First-principles data

formula, space group, system, functional, result
trigonal Y4Th2Zr3O14Br2F2, P-3m1, -, r²SCAN+rVV10, calculated density 6.42 g/cm3; E_coh per atom 7.22 eV atom⁻¹
triclinic Ba3ZnV4(PO4)8, P1, -, r²SCAN+U, shear modulus G 41 GPa; Young's modulus 100 GPa
rhombohedral Cs3Sc2H9, R-3c, -, DFT-r2SCAN, shear modulus G 8 GPa; Young's modulus 21 GPa
W24N47H, C2, -, r²SCANh, net spin moment 0.0 μ_B/atom
BiBO3, P21/c, neutral O vacancy, DFT-r2SCAN, change in total supercell magnetisation on introducing a vacancy 0.00 μ_B
tetragonal Na2LiBiO4, P42/mnm, -, r²SCAN+rVV10, heat of formation -1.6 eV atom⁻¹
SrIrIn2, Cmcm, -, rev-vdW-DF2, net spin moment 0.0 μ_B/atom
CsSrHf6N9, C2, -, DFT-r2SCAN, volume per atom 15 A^3/atom
β-FeB, -, "(210)-oriented surface, slab: large", DFT-r2SCAN, E_ads(O) from r2SCAN -0.73 eV
cubic AlP, Fd-3, -, DFT-r2SCAN, net spin moment 0.0 μ_B/atom
KBeSb, P63/mmc, -, DFT-HSE06, heat of formation -0.3 eV atom⁻¹
monoclinic Li7Ru6O18, C2/m, -, DFT-HSE06, theoretical lowest direct bandgap 1.81 eV
rhombohedral Zn3Ge5Re4O6N10, R3m, -, DFT-r2SCAN, K_0 250 GPa
Ni2TiO4, Fd-3m, -, r²SCAN+U, energy of the lowest non-ferromagnetic order relative to the ferromagnetic state 1 meV per magnetic atom
MgCd3S4, P-43m, (210) surface, r²SCAN+rVV10, surface energy γ 0.8 J/m²
orthorhombic In3GaO6, Pmmn, -, DFT-r2SCAN, heat of formation -1.9 eV atom⁻¹